| Formula | Theory | Remark | ΔE_sub of O relative to the most stable O state there [eV] | Energy of interstitial O above the most favourable O configuration there [eV] |
|---|---|---|---|---|
| O diffusion along the Σ11 (113)[1-10] symmetric tilt grain boundary in fcc Al | r²SCAN | this method missed its lab check | 0.55 | 0.00 |